Computed values

At the DD-PBE0 on HSE06 geometries level, Au on the Mg site in magnesium monoxide (charge +1, spin 1, about Oh symmetry, nucleus: Mg with 6 O at 2.07 to 2.14 Å, 3.02 Å from the atom with the most spin, mean of 12 alike) (remark: the isotropic part lacks core polarization) shows an isotropic part of the ²⁵Mg hyperfine tensor of 0.48 MHz and a ²⁵Mg axial hyperfine parameter b (A∥ = a + 2b) of -0.09 MHz.